Simulation summary

Calculations on an O atom (bonded to 2 Zr at 1.97 to 2.00 Å with an angle of 142°; 5.4 Å from the defect's centre; 5.1 Å into the amorphous ZrO2 from the other interface) at an O vacancy (charge 0; 1.8 Å into the amorphous ZrO2 from the interface) in a stack of ZrO$_2$ on Al$_2$O$_3$ (both amorphous) with HSE06 (remark: one small model of the interface) yield an intrinsic-atomic-orbital (IAO) charge of O (ground state) of -0.76 e. With HSE06, we obtain for an O atom (bonded to 3 Al at 1.82 to 1.90 Å; 2.4 Å from the defect's centre; 3.5 Å into the amorphous Al2O3 from the interface) at an O vacancy (charge 0; 2.8 Å into the amorphous Al2O3 from the interface) in a stack of Al$_2$O$_3$ on the As-terminated (001) face of In$_{0.5}$Ga$_{0.5}$As (remark: one small model of the interface; the alloy is an ordered stand-in) an intrinsic-atomic-orbital (IAO) charge of O (ground state) of -0.89 e.